Computed values

[PBEsol] monoclinic Sr4Ni4Sn2SiGe5 in Cm: density of electronic states g(E) within roughly 0.4 eV on either side of the Fermi level = 0.483 states/eV per atom, E_mix (ref. Sr2Ni2SnSi3 and Sr2Ni2SnGe3, both Cm) = 6.904 meV/atom
[r2SCAN] rock-salt InTe, Sb incorporated on the In sublattice (Sb_In), 12.5% Sb (remark: doubtful: the k-mesh, or the interpolation on it, may be too coarse): density of electronic states g(E) within roughly 0.4 eV on either side of the Fermi level = 0.435 states/eV per atom
[HSE06] orthorhombic copper indium hafnium oxide (CuInHfO4) in Pmc2_1: density of electronic states g(E) within roughly 0.4 eV on either side of the Fermi level = 0.118 states/eV per atom
[HSE06] orthorhombic La-Ni-Ir-Sn compound La2Ni3IrSn4 in C222, Al incorporated on the Sn sublattice (Al_Sn) (site 2 of 3), 1 in 12: density of electronic states g(E) within roughly 0.4 eV on either side of the Fermi level = 0.496 states/eV per atom
[r2SCAN+rVV10] orthorhombic scandium hafnium palladium silicide (ScHfPd4Si2) in Amm2: density of electronic states g(E) within roughly 0.4 eV on either side of the Fermi level = 0.442 states/eV per atom
[r2SCAN] tetragonal Ca-Au-In-Ga compound Ca2Au3InGa4 in P-4m2, Al incorporated on the In sublattice (Al_In), 1 in 4 (remark: doubtful): density of electronic states g(E) within roughly 0.4 eV on either side of the Fermi level = 0.362 states/eV per atom
[BEEF-vdW] orthorhombic tantalum niobium rhenium sulfide (TaNb2ReS8) in Imm2, Se incorporated on the S sublattice (Se_S) (site 3 of 4), 1 in 16 (remark: doubtful: the cells may differ in a second way, such as a distortion that only some of them made, so their differences needn't come from the stated change): density of electronic states g(E) within roughly 0.4 eV on either side of the Fermi level = 0.389 states/eV per atom
[HSE06] hexagonal zirconium copper aluminum germanide (Zr3CuAl3Ge2) in P-62m, Ga incorporated on the Ge sublattice (Ga_Ge), 1 in 6: density of electronic states g(E) within roughly 0.4 eV on either side of the Fermi level = 0.260 states/eV per atom
[r2SCAN+rVV10] TaVMn in Imma, neutral V-on-Ta antisite, 36-atom cell (remark: doubtful: the cells may be in different spin or electronic states, so their differences needn't come from the stated change): density of electronic states g(E) within roughly 0.4 eV on either side of the Fermi level = 0.725 states/eV per atom
[HSE06] tetragonal Nb-Co-Ir compound Nb2Co5Ir in I4/mmm: density of electronic states g(E) within roughly 0.4 eV on either side of the Fermi level = 0.384 states/eV per atom, E_mix (ref. NbIr3 and NbCo3, both Pm-3m) = 17.70 meV/atom
[LDA] hexagonal Ca-Pd-Ga compound CaPd4Ga6 in P-6m2, Al incorporated on the Ga sublattice (Al_Ga) (11-fold site), 16.7% Al: density of electronic states g(E) within roughly 0.4 eV on either side of the Fermi level = 0.347 states/eV per atom
[r2SCAN+SOC] tetragonal strontium magnesium iridium antimonide (Sr2MgIr4Sb3) in P-4m2, Pb incorporated on the Sb sublattice (Pb_Sb) (5-fold site), 1 in 12: density of electronic states g(E) within roughly 0.4 eV on either side of the Fermi level = 0.474 states/eV per atom
[LDA] 1T-PtSe2 in P-3m1: density of electronic states g(E) within roughly 0.4 eV on either side of the Fermi level = 0.266 states/eV per atom
[r2SCAN] cubic cobalt cadmium nitride (Co3CdN) in Pm-3m (remark: doubtful): density of electronic states g(E) within roughly 0.4 eV on either side of the Fermi level = 0.583 states/eV per atom
[MS-B86bl] Ru6GaGe in P-6m2 (remark: doubtful: the average over energy may be far from the value at the Fermi level itself, and can even change the other way): density of electronic states g(E) within roughly 0.4 eV on either side of the Fermi level = 1.290 states/eV per atom
[r2SCAN-L] trigonal TaMoCN in P-3m1: density of electronic states g(E) within roughly 0.4 eV on either side of the Fermi level = 0.301 states/eV per atom
[LDA] trigonal Si3CGe2 in P3m1: density of electronic states g(E) within roughly 0.4 eV on either side of the Fermi level = 0.131 states/eV per atom
[PBEsol] tetragonal hafnium gallium sulfide (HfGaS) in P4/nmm, neutral Ga on the S site (Ga_S), 24-atom cell: density of electronic states g(E) within roughly 0.4 eV on either side of the Fermi level = 0.305 states/eV per atom
[BLYP] rhombohedral Ge7Si6C3 in R3m, As incorporated on the Ge sublattice (As_Ge) (site 1 of 7), 4.76% As: density of electronic states g(E) within roughly 0.4 eV on either side of the Fermi level = 0.169 states/eV per atom
[r2SCAN+rVV10] orthorhombic Ru2Cl5I in Amm2, neutral Xe interstitial (Xe_i), 32-atom cell: density of electronic states g(E) within roughly 0.4 eV on either side of the Fermi level = 0.562 states/eV per atom
[SOGGA] Ba3Nb4O12 in Im-3m, neutral H interstitial, 38-atom cell (remark: doubtful: the k-mesh, or the interpolation on it, may be too coarse): density of electronic states g(E) within roughly 0.4 eV on either side of the Fermi level = 0.201 states/eV per atom
[HSE06] tetragonal Cs2TcBr4I2 in I4/mmm, neutral missing Tc atom (V_Tc), 36-atom cell (remark: doubtful: the run may have ended in a false, metastable or unconverged electronic or spin state): density of electronic states g(E) within roughly 0.4 eV on either side of the Fermi level = 0.425 states/eV per atom
[r2SCAN+rVV10] M-type hexaferrite SrFe12O19 (remark: doubtful: the average over energy may be far from the value at the Fermi level itself, and can even change the other way): density of electronic states g(E) within roughly 0.4 eV on either side of the Fermi level = 0.304 states/eV per atom, spin polarization near EF = -14.84 %
[HSE06] monoclinic Ti-Sn compound Ti5Sn2 in C2/m, neutral missing Ti atom (V_Ti) (site 3 of 3), 28-atom cell: density of electronic states g(E) within roughly 0.4 eV on either side of the Fermi level = 0.664 states/eV per atom
[PBEsol] tetragonal Y-Ni-Al compound YNi2Al2 in I4/mmm, neutral interstitial Al (Al_i), 30-atom cell: density of electronic states g(E) within roughly 0.4 eV on either side of the Fermi level = 0.652 states/eV per atom
[PBEsol] triclinic Ga6Al2N5As3 in P1 (remark: doubtful: it relaxed to a cell whose proportions differ from the given one's by over 8%): density of electronic states g(E) within roughly 0.4 eV on either side of the Fermi level = 0.072 states/eV per atom
[r2SCAN-L] trigonal Sc-Ag-Zn compound Sc3AgZn8 in P3m1: density of electronic states g(E) within roughly 0.4 eV on either side of the Fermi level = 0.577 states/eV per atom
[BEEF-vdW] tetragonal hafnium telluride (Hf3Te2) in I4/mmm, Sc incorporated on the Hf sublattice (Sc_Hf) (10-fold site), 1 in 15: density of electronic states g(E) within roughly 0.4 eV on either side of the Fermi level = 0.673 states/eV per atom
[HSE03] hexagonal Hf-Sn compound Hf5Sn4 in P6_3/mcm: density of electronic states g(E) within roughly 0.4 eV on either side of the Fermi level = 0.434 states/eV per atom
[PBEsol] α-Co in P6_3/mmc, Sb substitutional (Sb_Co), 1 in 36: density of electronic states g(E) within roughly 0.4 eV on either side of the Fermi level = 0.981 states/eV per atom, spin polarization near EF = -45.14 %, highest spin magnetic moment among all atomic sites = 1.674 μB
[r2SCAN+rVV10] cubic Ti-V-Ir compound TiV2Ir in F-43m, Hf incorporated on the vanadium sublattice (Hf_V) (next to 4 Ti and 4 V), 1 in 16: density of electronic states g(E) within roughly 0.4 eV on either side of the Fermi level = 0.832 states/eV per atom
[WC] trigonal Li-Ni-Cu compound Li2NiCu9 in P-3m1: density of electronic states g(E) within roughly 0.4 eV on either side of the Fermi level = 0.355 states/eV per atom, E_mix (ref. LiCu3 and NiCu3, both Pm-3m) = -14.25 meV/atom